Calculated properties

cubic In4AsN3 (P-43m, cubic), -0.75% uniaxial strain along [001]; CHGNet 0.3.0 (machine-learned potential); strain energy E_s: 0.086 meV/atom; uniaxial stress (+ tensile, − compressive): -0.215 GPa
monoclinic GeSi2O6 (C2, monoclinic), +2% biaxial strain in the (001) plane; DFT-PBEsol; strain energy E_s: 1.725 meV/atom; avg. in-plane stress (+ = tension): 1.378 GPa
rhombohedral lithium tantalum niobium oxide Li2TaNbO6 (R3, rhombohedral), -0.75% uniaxial strain along [0001]; DFT-PBEsol; strain energy E_s: 0.399 meV/atom; uniaxial stress (+ tensile, − compressive): -1.585 GPa
orthorhombic Al3P2As (C222, orthorhombic), +2.4% biaxial strain in the (001) plane; DFT-PBEsol; strain energy E_s: 8.549 meV/atom; avg. in-plane stress (+ = tension): 2.654 GPa
rhombohedral Al2PAs (R3m, rhombohedral), -2.4% biaxial strain in the (11-20) plane; GFN1-xTB (tight binding); strain energy E_s: 10.31 meV/atom; avg. in-plane stress (+ = tension): -3.231 GPa
tetragonal scandium indium selenide ScInSe3 (I-4m2, tetragonal), +1.5% biaxial strain in the (001) plane; PET-OMAD-S (machine-learned potential); strain energy E_s: 4.055 meV/atom; avg. in-plane stress (+ = tension): 1.646 GPa
GdScO3 (Pnma), +2% biaxial strain in the (001) plane; MACE-MPA-0+D3(BJ) (machine-learned potential); strain energy E_s: 8.662 meV/atom; avg. in-plane stress (+ = tension): 5.408 GPa
4H-SiC (P63mc), +0.8% biaxial strain in the (0001) plane; RPBE; strain energy E_s: 2.417 meV/atom; avg. in-plane stress (+ = tension): 4.414 GPa